Simulation summary

- Cl2 on a fluorinated β-Ga2O3(010) slab with 2.9 terminal and 8.7 bridging F per square nanometre, coverage 0.73 per nm², intact: r2SCAN+rVV10 (remark: the surface is metastable, as it has a lower form) shortest bond from adsorbate Cl to surface Ga 2.58 Å, largest change in Cl-Cl bond length on adsorption 0.021 Å